DFT results

Within HISS, an osmium atom occupying a hafnium lattice site (Os_Hf) in m-hafnium oxide (spin-polarized, total moment 2 μB at charge state 0 and 1 μB at charge state -1) (remark: the host also self-traps holes; such values missed their lab check) is found to have a luminescence band width at 0 K for capture of a hole by the defect with charge -1 of 0.53 eV.